DFT results

Within PBEsol, H diffusion along the Σ3 (110) twist grain boundary in bcc Mo (remark: the same calculation in r2SCAN missed its lab check) is found to have a segregation energy from its most stable site in bulk Mo (negative if bound) of -0.58 eV. The band of the umbrella of CH3 bonded to Si (3 modes per cell) at the reacting site before the step O-SiMe3* + ZnEt2 → O-ZnEt* + SiMe3Et (earlier: SiMe3(NMe2) binds at O-H and loses NMe2 as HNMe2) on low-cristobalite SiO2(101) (single-silanol coverage: 4.9 nm⁻²) (supercell cross-section 1.6 nm²) was studied in r2SCAN+rVV10 (remark: such values missed their lab check in r2SCAN+rVV10), where its harmonic wavenumber (intensity-weighted mean) equals 1272 cm-1 and its harmonic wavenumber with D in place of H equals 1013 cm-1. A Cr substitutional on Sn (Cr_Sn) in cassiterite (stannic oxide) (spin-polarized, total moment 1 μB at charge state +1 and 2 μB at charge state 0) was studied in HISS (remark: the spin is unsure; such values missed their lab check), where its relaxation energy (charge +1, from the geometry of charge 0) equals 0.85 eV, its Huang Rhys factor (charge +1, from the geometry of charge 0) equals 20, its effective phonon energy (charge +1, along the +1/0 configuration coordinate) equals 34 meV, its relaxation energy (charge 0, from the geometry of charge +1) equals 1.13 eV, its Huang Rhys factor (charge 0, from the geometry of charge +1) equals 29 and its effective phonon energy (charge 0, along the +1/0 configuration coordinate) equals 34 meV. Within LAK on r2SCAN geometries, an In atom (bonded to 6 O; 3.96 Å from the defect) at an O vacancy with one H 4.0 Å away (charge -1; as H on metal; the missing O was bonded to 1 In, 1 Ga and 1 Zn; the metals nearest to the vacant site are Ga at 1.4 Å, In at 1.7 Å, Zn at 2.2 Å, Zn at 3.3 Å and In at 3.5 Å) in a-InGaZnO4 (remark: such values missed their lab check, which had only other elements; a learned potential made the glass; metals trap two of the electrons, and in HSE06 such forms are almost never as stable as charge +1) is found to have a quadrupole coupling C_Q of ¹¹⁵In of -144 MHz. An O atom (bonded to 2 In and 1 Ga; 3.27 Å from the defect) at interstitial H (charge -1; as a hydroxyl; nearest metals In at 2.5 Å, Ga at 2.7 Å, In at 2.8 Å, In at 2.8 Å and Ga at 2.9 Å) in amorphous indium gallium oxide with an atomic In:Ga ratio of 2:1 was studied in r2SCAN (remark: such values missed their lab check; a learned potential made the glass; it may ionize in a larger cell; metals trap two of the electrons, and in HSE06 such forms are almost never as stable as charge +1; includes a lasting rearrangement of the glass), where its quadrupole coupling C_Q of ¹⁷O equals 4.10 MHz and its field-gradient asymmetry η equals 0.56. a cluster of 5 Zn atoms on a single layer of 1T-PtSe2 (adsorbed without reacting with the surface) was studied in rev-vdW-DF2 (remark: the same calculation in r2SCAN+rVV10 missed its lab check; the flat form isn't level), where its energy of the heaped or upright form less the flat-lying form equals 0.27 eV. An O atom (bonded to 4 Zn; 3.35 Å from the defect) at an O vacancy (charge 0; the missing O was bonded to 4 Zn; nearest metals Zn at 1.6 Å, Zn at 1.7 Å, Zn at 1.7 Å, Zn at 2.0 Å and Zn at 3.1 Å) in amorphous gallium zinc oxide with an atomic Ga:Zn ratio of 1:5 was studied in r2SCAN (remark: such values missed their lab check; a learned potential made the glass), where its quadrupole coupling C_Q of ¹⁷O equals 2.64 MHz and its field-gradient asymmetry η equals 0.43. Within r2SCAN+rVV10, Cu_3 on clean IrO2(110) (most favorable lying-down configuration) (remark: the thin slab distorts) is found to have a shortest Cu-Cu distance within the cluster of 2.44 Å, a shortest distance to a surface O atom of 1.90 Å, a net Bader charge on the cluster of 1.33 e, a net Hirshfeld spin moment on the cluster of 0.0 μB and an adhesion energy against the free cluster frozen in this shape (positive if bound) of 7.77 eV. The band of the Si-H stretch of SiH bonded to three Si (one mode per cell) at the reacting site after the step Ge2H6(g) → Ge2H5* + H* (at neighbouring atoms of two dimers in one row (bare Si and bare Ge)) on clean Si(001)-2×1 (2.4 nm² cell) was studied in rev-vdW-DF2 (remark: the product may have lower forms), where its harmonic wavenumber equals 2055 cm-1. A vacancy of O in ZrSiO4 (I41/amd) (charge +1, spin 1/2, about Cs symmetry, nucleus: Zr with 7 O at 2.03 to 2.27 Å, 3.78 Å from the atom with the most spin) was studied in PBEsol on HSE06 geometries (remark: this charge is never the stable one), where its quadrupole coupling eQVzz/h of ⁹¹Zr equals -51.2 MHz and its net spin on the atom (in its Voronoi cell) equals 0.082 electrons. Within ωB97M-V//ωB97X-D3(BJ), the gas-phase protolysis TiClI3 + HCl → TiCl2I2 + HI is found to have a Eckart tunneling factor at the highest transition state (100 °C) of 1.3, a Eckart tunneling factor at the highest transition state (200 °C) of 1.2, a Eckart tunneling factor at the highest transition state (300 °C) of 1.1 and a Eckart tunneling factor at the highest transition state (400 °C) of 1.1. an O vacancy with added 2 H near the interface of monoclinic HfO2(001) on amorphous SiO2 (6.2 Å into the amorphous SiO2 from interface 1) was studied in r2SCAN (remark: one site in one model; one charge is only metastable; its depth differs with its charge; the same calculation in HSE06 missed its lab check), where its transition level above valence band of monoclinic HfO2 (+1/0) equals -0.25 eV. The reaction Al-N + NH3 → Al-NH2 + H-N of one molecule with one Al-N bond in Al3O3N (amorphous) (at a representative 1.91 Å Al–N bond, with the attacked Al coordinated by 1 O and 3 N, and the leaving N by 4 Al at 87°, 113° and 114° to that bond) was studied in r2SCAN on r2SCAN+rVV10 geometries (remark: barely checked against measurements; a learned potential made the glass; other bonds change too; probably about 0.2 eV too low, to judge by coupled cluster on molecules; the search is unsure in glasses with a metal; includes the molecule's move from another atom, where it may react more easily; the attacked bond doesn't fully break), where its activation barrier (from the molecule's lowest state beside the bond) equals 1.47 eV. the decomposition of Si3H8* to SiH3SiH2* + SiH3* on PF3-covered Co/Si-terminated CoSi(100) at 4.3 PF3/nm² (cell cross-section 1.17 nm^2) was studied in optB88-vdW//rev-vdW-DF2 (remark: the same calculation in rev-vdW-DF2 missed its lab check on clean surfaces' barriers; only an estimate, as no saddle converged), where its activation barrier from the adsorbed reactant equals 1.44 eV, its reverse activation barrier from the separately adsorbed products equals 1.76 eV, its energy of the transition state relative to the gas-phase reactant equals 0.19 eV and its energy of the transition state less that on the clean surface, both relative to the gas equals 2.97 eV. Within harmonic transition-state theory on r2SCAN+rVV10//rev-vdW-DF2, the reaction Al(CH3)(Cp)* → Al(Cp)* + CH3* on Al-terminated Ni2Al3(10-11) (remark: the same calculation in rev-vdW-DF2 missed its lab check on barriers; the barrier may be too low, as DFT didn't follow the whole path) is found to have a log10 of the forward rate constant in s⁻¹ (200 °C) of 9.0, a log10 of the forward rate constant in s⁻¹ (300 °C) of 10.0, a log10 of the forward rate constant in s⁻¹ (400 °C) of 10.6 and a log10 of the backward rate constant in s⁻¹ (300 °C, per site at unit coverages) of 5.5. The reaction La-O + HCl → La-Cl + H-O of one molecule with one La-O bond in La2O3 (amorphous) (breaking one 2.33 Å bond, chosen for its low saddle-point energy, between an attacked La with 5 O ligands and a leaving O linking 3 La at 104° and 141° to the bond) was studied in r2SCAN+rVV10 (remark: a learned potential made the glass; the molecule falls apart with no barrier; the attacked bond doesn't fully break), where its computed gap of the cell at Γ (in the product) equals 3.72 eV. Within LAK ΔSCF on r2SCAN geometries, a Hf atom (bonded to 6 O at 2.04 to 2.23 Å; 2.1 Å from the defect's centre; 3.2 Å into the monoclinic HfO2(010) from the electrode's outer plane) at an O vacancy (4.4 Å into the monoclinic HfO2(010) from the electrode's outer plane) in a stack of monoclinic HfO2(010) between Mo(110) electrodes with 5.6 more O per nm² (remark: atoms' shifts narrowly missed their lab check; one small model of the interface; the frozen core made Hf's shifts 21% too large in test molecules) is found to have a core-level Hf 4f binding-energy shift (relative to the same atom without the defect) of -0.56 eV. Within r2SCAN ΔSCF on r2SCAN+rVV10 geometries, a surface Co atom (bonded to 9 Co, and to Mo of the adsorbate; 0.1 Å below the adsorbate-free surface's top heavy atom) beside the adsorbed product of the step MoO2Cl2 → MoO2Cl* + Cl* on bare Co(0001) (coverage 1.19 per nm²) (remark: its lab check passed, but had no case like this; its calibration, in a metal, may not carry over; the product may have lower forms; about the mean of a spin-split line) is found to have a core-level Co 2p3/2 binding energy (from the Fermi level, calibrated to one measured line) of 778.58 eV. An ordered monolayer of the carboxylic acid C9H18O2 (R-COOH → RCOO* + H*, R = octyl, H* on a surface anion) on bare RuO2(110) (2.55 molecules per nm², 1 per cell) was studied in BEEF-vdW on rev-vdW-DF2 geometries (remark: not checked against measurements; r2SCAN+rVV10's magnetism here may be an artefact; without spin, though the layer may be magnetic), where its reaction energy per molecule (from the uncoated surface and the gas, negative if favourable) equals -2.72 eV. An O atom (bonded to 3 Ga; 2.81 Å from the defect) at an O vacancy with one H 2.8 Å away (charge -1; as H on metal; the missing O was bonded to 3 Ga; the metals nearest to the vacant site are Ga at 1.5 Å, Ga at 1.7 Å, Ga at 2.2 Å, Ga at 3.2 Å and Ga at 3.3 Å) in amorphous indium gallium oxide with an atomic In:Ga ratio of 1:5 was studied in r2SCAN (remark: such values missed their lab check; a learned potential made the glass; metals trap two of the electrons, and in HSE06 such forms are almost never as stable as charge +1), where its quadrupole coupling C_Q of ¹⁷O equals -3.18 MHz and its field-gradient asymmetry η equals 0.80. the reactant complex of the gas-phase reaction Ti(N(CH3)2)4 + SiH3NHSiH3 → Ti(N(SiH3)2)(N(CH3)2)3 + HN(CH3)2 (singlet; second reactant: a molecular model of an imide bridge; surface modeled: silicon nitride) was studied in ωB97X-D3(BJ), where its H-N distance (bond that the reaction forms) equals 2.04 Å and its H-N Mayer bond order (bond that the reaction forms) equals 0.05. An O atom (of a hydroxyl; neighbours Zn at 2.02 Å (which has 4 O), Zn at 2.08 Å (4 O), In at 2.46 Å (5 O); H at 0.989 Å; 0.99 Å from the defect) at interstitial H (charge +1; as a hydroxyl; nearest metals Zn at 2.2 Å, Zn at 2.4 Å, Ga at 2.4 Å, In at 2.7 Å and Zn at 2.8 Å) in amorphous InGaZnO_x (In/Ga/Zn molar ratio 1/3/6) (broadened by 1 eV, energy scale aligned to the experimental peak of ZnO) was studied in r2SCAN with half a core hole (remark: such values missed their lab check; a learned potential made the glass), where its onset of the O K-edge absorption (where the cross-section reaches 0.25 Mb) equals 533.05 eV, its centroid of the O K-edge absorption (over 528 to 548 eV) equals 539.83 eV, its peak energy of the O K-edge absorption (1st of 2 peaks) equals 540.2 eV and its peak energy of the O K-edge absorption (2nd of 2 peaks) equals 546.7 eV. A Sr substitutional on Zr next to a Ge substitutional on Zr (Sr_Zr–Ge_Zr) in baddeleyite (zirconium oxide) (q = -2) was studied in r2SCAN (remark: such values missed their lab check), where its initial-state O 1s binding-energy shift from the perfect crystal (one atom 4.4 Å from the defect's centre) equals -0.73 eV. Zn2SnO4 (P4122) with Ti replacing 12.5% of the Sn atoms, i.e. 1.5×10²¹ Ti atoms per cm³ (periodically repeated neutral dopants, lattice constants fixed at the undoped r2SCAN values, no SOC) was studied in HSE06 on r2SCAN geometries (remark: not checked against measurements; other states lie between the host-like edges), where its computed gap between the doped cell's filled and empty bands (at the sampled k-points) equals 3.313 eV.